Calculated properties

PBEsol on HSE06 geometries gives $\mathrm{La_{Hf}}$-$\mathrm{N_{O}}$ in monoclinic HfO$_{2}$ (charge -1, spin 1/2, on the O site with 4 Hf at a mean 2.20 Å, about C1 symmetry, nucleus: Hf with 6 O at 2.04 to 2.32 Å and 1 N at 2.17 Å, 2.17 Å from the atom with the most spin) (remark: this charge is never the stable one; the isotropic part lacks core polarization) an isotropic component of the ¹⁷⁷Hf hyperfine tensor of -17.2 MHz and a ¹⁷⁷Hf anisotropic hyperfine parameter b (A∥ = a + 2b) of -0.63 MHz.